Simulation summary

In3Ga3P2As4 (Pm, #6) | r2SCAN meta-GGA | volume: 25 Å³/atom
CaMg3Mo4O16 (C2, #5) | r2SCAN meta-GGA | E_form: -2.6 eV per atom
LiLa2FeO6 (R-3, #148), Ga substitutional on Fe (Ga_{Fe}), on 1 of 4 sublattice sites | r2SCAN meta-GGA (remark: not the ground state) | cell parameter a: 5.502 Å | c-axis length: 13.01 Å | doped-site bond distance d_avg, averaged over the 6 nearest neighbours: 1.944 Å | lattice volume change on a per-atom basis: 1.418 %
V3Mo2Pd (P4/mmm, #123), neutral Pd vacancy (Vac_{Pd}), 24-atom simulation cell | HSE06 hybrid DFT | electronic DOS in a window of about ±0.4 eV centered on the Fermi energy: 0.599 states/eV per atom
GeSi5 (P-6m2), neutral Si-on-Ge antisite, 48-atom cell, Si-rich | DFT (PBEsol) | energy of formation: 0.1 eV
Hf2TaSSe5, neutral S-on-Se antisite (site 2 of 5) in a sheet, 27-atom cell | r2SCAN meta-GGA (remark: doubtful) | electronic DOS in a window of about ±0.4 eV centered on the Fermi energy: 0.367 states/eV per atom
BaUTe4 (C2/m), (100) surface, 18.4 Å film | DFT-LDA | net magnetic moment μ: 0.4 μB/atom
(1 0 0)-oriented HfRuPdGa surface (I-4m2, #119), 8.4 Å thick film | DFT (PBEsol) | surface energy γ: 2.1 J/m²
SrNiGeN (P4/nmm) | DFT (PBEsol) | volume: 16 Å³/atom
(1 0 0)-oriented Mg4AgCu surface (I422, #97), 9.7 Å thick film | DFT-LDA | work function Φ: 3.7 eV
ZrSeTe (P21/m, #11) | OFR2 (remark: doubtful: it includes the strain energy of another functional's geometry) | E_form: -1.2 eV per atom
ZrCuGa (Imm2, #44), neutral Zr vacancy (V_{Zr}) (site 2 of 2), 24-atom simulation cell | DFT (PBEsol) | electronic DOS in a window of about ±0.4 eV centered on the Fermi energy: 0.661 states/eV per atom
SrLa2ZrO6 (R3, #146), neutral La vacancy (V_{La}) (site 1 of 2), 70-atom simulation cell | HSE06 hybrid DFT | theoretical largest eigenvalue gap in the neighborhood of the Fermi level: 3.144 eV | theoretical E_LUMO − E_HOMO: 2.448 eV | total spin moment m_s of the cell: 3 μ_B | largest local magnetic moment (spin contribution): 0.623 μ_B
YAM (yttrium aluminium monoclinic) | HSE06 hybrid DFT | theoretical band-gap energy: 6.0 eV
CaCuAl, slab model of the (100) surface, around 14 Å in thickness, indices relative to the ordered structure's axes, outermost Cu exchanged for Zn | DFT (PBEsol) | work function Φ: 4.0 eV
(1 0 1)-oriented Ta3Nb2Au surface (P4/mmm, #123), 12.6 Å thick film | r²SCAN+SOC | electronic DOS in a window of about ±0.2 eV centered on the Fermi energy: 0.933 states/eV per atom